GaLu<sub>2</sub>InO<sub>6</sub> [R3, no. 146] / PBEsol / harmonic mean of the directional hole effective masses 1.937 m_e / mixing energy relative to GaIn<sub>3</sub>O<sub>6</sub> and GaLu<sub>3</sub>O<sub>6</sub> in the R3 structure -1.891 meV/atom
wurtzite AlAs(11-20) surface, 16.0 Å thick film / WC (remark: doubtful: it includes the strain energy of another functional's geometry) / surface energy per unit area 0.77 J/m²